Computed values

At the r2SCAN+U level, Na5O5U (#12) shows a m_e* (DOS) of 0.78 mₑ, a conduction band effective density of states N_c at room temperature of 1.7e+19 per cm³, an energy offset of the next same-spin conduction band of 0.85 eV, a valence-band density-of-states effective mass of 34 mₑ, a hole effective density of states (Nv) at room temperature of 4.9e+21 per cm³ and an E(VB) − E(VB−1) in the spin channel of the valence-band maximum of 1.25 eV.

According to DFT-r2SCAN, CaMnRhP2 (I-4m2) has a fractional change in magnetic moment per fractional change in volume of 0.81 and a K of 107 GPa.

According to r2SCAN+rVV10, C16H12NiO12 (#2) has an elastic constant C24 of 7.0 GPa, an elastic constant C25 of -3.7 GPa, an elastic constant C26 of 8.2 GPa, an elastic constant C34 of 0.9 GPa, an elastic constant C35 of -51.4 GPa and an elastic constant C36 of 5.3 GPa.

At the r2SCAN+U level, F6FeSr2 (#14) shows an E_f of -3.62 eV/atom.

At the DFT-r2SCAN level, Ga2Nb2V (#127) shows a 4d-projected local density of states at the Fermi level per eV per niobium atom of 0.58, a 3d-projected local density of states at the Fermi level per eV per vanadium atom of 0.80, a 4s-projected local density of states at the Fermi level per eV per gallium atom of 0.004 and a 4p-projected local density of states at the Fermi level per eV per gallium atom of 0.076.

According to DFT-r2SCAN, Cu9Mn3Nd2P7 (#174) has an electric field gradient V_zz at Mn of -1.37 ×10²¹ V/m², a (V_xx − V_yy)/V_zz at the Mn site of 0.50, an absolute value of the nuclear quadrupole coupling constant of manganese of 11.0 MHz and a highest zero-field quadrupole resonance frequency of the Mn nuclei of 3.15 MHz.

According to r2SCAN+rVV10, tricalcium diantimonide (#164) has a CBM effective mass of 0.66 mₑ.

At the r2SCAN shifted to the HSE06 gap level, F8K2Ti (#12) shows an absorption threshold for vertical transitions at α = 1 μm⁻¹ of 5.91 eV, a calculated absorption onset energy minus bandgap of 0.09 eV, an absorption threshold for vertical transitions at α = 10 μm⁻¹ of 5.94 eV, a direct optical absorption coefficient α at λ = 589 nm of 0.00 per μm and a theoretical maximum power conversion efficiency of a 0.5 μm thick solar cell from direct absorption of 0.0 %.

According to DFT-r2SCAN, SrZn2Ti2O7 (Imm2) has an electron effective mass along a of 1.4 mₑ, an electron mass parallel to the b-axis of 12 mₑ and a conduction-band effective mass along c of 35 mₑ.

At the DFT-r2SCAN level, In3MgPd3 (#166) shows a lightness (L*) of 79, a CIELAB a* (+ red, − green) of 0.00, a b* coordinate in CIELAB colour space of 6 and a chroma (C*_ab) of 6.

At the r2SCAN+rVV10 level, NiPtS4 (C2/m) shows a lightness (L*) of 74, a CIELAB a* (+ red, − green) of 1, a b* coordinate in CIELAB colour space of -1 and a chroma (C*_ab) of 1.

According to DFT-HSE06, MgSeO3·2H2O (P21/c) has a calculated direct band gap of 6.48 eV and a calculated band gap including spin-orbit coupling of 6.36 eV.